Crystal; Case; Theory; Remark; Result
Cl substituting for Si at the coincidence interface of tetragonal WSi2(110) with Si-terminated 3C-SiC(111); solute occupying the most open Si site, one per 0.71 nm², surface cells matched 4:9, rotated by 0.2°, SiC strained -1.7% and -2.5%; DFT-r2SCAN; "not checked against measurements; an idealized interface, with no sites tried inside the SiC"; segregation energy from substitutional solution in the WSi2 bulk (negative when the solute is bound) -3.62 eV
reaction Ir(EtCp)(cod)* → Ir(cyclo[C(CHCH3)CHCHCHCH])(cod)* + H* on Ir(111); cod: 1,5-cyclooctadiene; harmonic transition-state theory on RPBE//rev-vdW-DF2; the reactant is unbound in this method, so this means little; "base-10 logarithm of the forward reaction rate constant in s⁻¹ at 200 °C 2.7; base-10 logarithm of the forward reaction rate constant in s⁻¹ at 300 °C 4.4; base-10 logarithm of the forward reaction rate constant in s⁻¹ at 400 °C 5.7"